Calculated properties

With r2SCAN+rVV10, we obtain for ordered Ga0.25Al0.75As (space group I-42m) an average volume per atom of 23 Å³/atom.